ScS (space group P63/mmc, #194) | DFT (r2SCAN) | ρ_calc 3.550 g cm⁻³ | avg. NN distance r_NN 2.625 Å | lattice constant a 3.614 Å | unit-cell edge length c 6.371 Å | average of the 6 shortest interatomic distances from the S site 2.625 Å [experiment: ScS (NaCl type, Fm-3m): density = 3.66 g/cm³ (298 K)]